CrCo5Ga4 (P4/mmm) was studied in r²SCAN, where its chromium 3d density of states at the Fermi energy per eV per chromium atom equals 1.17, its cobalt 3d density of states at the Fermi energy per eV per cobalt atom equals 0.39, its gallium 4s density of states at the Fermi energy per eV per gallium atom equals 0.009 and its gallium 4p density of states at the Fermi energy per eV per gallium atom equals 0.11.